Calculated properties

Task: estimate the r2SCAN+D3(BJ) result for K1 La2 Nb1 O6 (C2/m, monoclinic) ((010) biaxial strain, ε = -1.5%).
Answer: atomic volume 15.3 Å^3/atom

Q: What does PBEsol give for WS3 (P4/nmm)?
A: The atomic volume is 29.3 Å^3/atom.

Task: estimate the rMS-RPBEl result for Ag1 As2 Sc3 Se2 (P-4m2, tetragonal).
Answer: harmonic average of the effective mass of holes over crystal directions 1.023 m_e

Task: estimate the PBEsol result for ordered Ba₀.₈Ca₀.₂Te (I4/mmm, tetragonal).
Answer: lowest Γ-point phonon frequency excluding acoustic modes (imaginary reported as negative) 25.18 cm⁻¹, one-third of the trace of the high-frequency dielectric tensor 6.401 and n∞ (orientational average) 2.530

Q: What does r2SCAN+rVV10 give for Ge2 In1 Sb1 Se5 (R3m, rhombohedral) (remark: doubtful: differences from other cells or methods may come from unequal k-meshes, smearings or other settings)?
A: The elastic constant C44 is 12.36 GPa.

Q: What does r2SCAN give for Al3 Mn1 Ni2 (P4/mmm, tetragonal) (remark: doubtful)?
A: The lowest Γ-point phonon frequency excluding acoustic modes (imaginary reported as negative) is 149.3 cm⁻¹.

Task: estimate the MACE-MPA-0 (machine-learned potential) result for Cl6 Mg1 V1 (R-3, rhombohedral).
Answer: atomic volume 23.1 Å^3/atom

Task: estimate the mBEEF result for wurtzite beryllium selenide (P6₃mc, hexagonal) ((11-20) biaxial strain, ε = -1.5%).
Answer: energy relative to the unstrained structure 4.797 meV/atom and average in-plane stress (tensile positive) -2.951 GPa

Q: What does MACE-MPA-0 (machine-learned potential) give for Ba4 Ge1 P1 (P4/mmm, tetragonal)?
A: The Hill shear modulus is 9.86 GPa, the VRH Young's modulus is 26.49 GPa, the elastic constant C11 is 41.34 GPa, the elastic constant C12 is 28.63 GPa, the elastic constant C13 is 15.20 GPa and the elastic constant C33 is 53.13 GPa.

Task: estimate the PBEsol result for Co1 Mg1 Ru1 Si1 (F-43m, cubic).
Answer: lowest Γ-point phonon frequency excluding acoustic modes (imaginary reported as negative) 212.6 cm⁻¹, λe-ph 0.178 and electronic mean free path at room temperature 19.05 nm

Q: What does PBEsol give for C2 Hf2 In2 Ti1 V3 (Fmmm, orthorhombic) (remark: doubtful: the cell and its end members may not have kept one structure)?
A: The HfTi₂InC–HfV₂InC mixing energy (P4/mmm endmembers as reference) is 0.022 meV/atom.

Task: estimate the HSE06 result for Cs3 F1 O4 Te1 (P-43m, cubic).
Answer: calculated E_gap 5.06 eV

Task: estimate the HSE06 result for PbCd2ZnSe4 (Pm) (+1.2% biaxial strain in the (001) plane).
Answer: a-axis length 7.533 Å, unit-cell parameter b 4.315 Å, cell parameter along the c axis 7.286 Å, crystal density 5.731 g cm⁻³, average nearest-neighbor distance ⟨dNN⟩ 2.602 Å and shortest Zn nearest-neighbour distance 2.446 Å

Q: What does PBEsol give for Ba2 Fe1 O3 (Immm, orthorhombic)?
A: The near-Fermi-level density of states (DOS, window half-width ≈ 0.4 eV) is 0.382 states/eV per atom, the DOS spin polarization near EF is -66.93 % and the maximum local spin moment is 2.488 μ_B.

Task: estimate the DD-r2SCANH result for Au1 S2 Sc1 (R-3m, rhombohedral).
Answer: calculated minimum vertical band gap 3.116 eV

Q: What does MACE-MPA-0 (machine-learned potential) give for As1 In5 N2 P2 (R3m, rhombohedral)?
A: The formation energy from the elements is 0.04 eV atom⁻¹.

Q: What does LDA give for Ag1 Nb1 O4 Rb2 (I-42m, tetragonal)?
A: The calculated minimum vertical band gap is 1.941 eV.

Q: What does MACE-MPA-0 (machine-learned potential) give for Au2 Ni1 Zn1 (Pmmm, orthorhombic)?
A: The formation energy from the elements is -0.07 eV atom⁻¹.

Q: What does mBEEF give for Cd5 S4 Se2 Zn1 (Cm, monoclinic) (remark: doubtful: it includes the strain energy of another functional's geometry)?
A: The formation energy from the elements is -0.74 eV atom⁻¹.

Task: estimate the HSE06 result for Ni5 Ta1 (P-62m, hexagonal).
Answer: near-Fermi-level density of states (DOS, window half-width ≈ 0.2 eV) 0.524 states/eV per atom

Task: estimate the HSE06 result for N3 V1 W2 (Cm, monoclinic) (remark: doubtful: it includes the strain energy of another functional's geometry).
Answer: formation energy from the elements -0.51 eV atom⁻¹

Q: What does r2SCAN give for boron nitride (BN) (F-43m, cubic)?
A: The calculated E_gap is 4.98 eV.
As measured, it has a band gap of 6.17 eV (zincblende).

Task: estimate the PBEsol result for Ni2PdSe4 (Cmmm).
Answer: transverse sound velocity vt of the polycrystalline aggregate 1.896 km s⁻¹ and Debye temperature from elastic constants 246.1 K

Q: What does optB88-vdW give for CH₃Cl (Cmc2₁, orthorhombic) (under an applied pressure of 1.5 GPa)?
A: The lowest Γ-point phonon frequency excluding acoustic modes (imaginary reported as negative) is 99.50 cm⁻¹.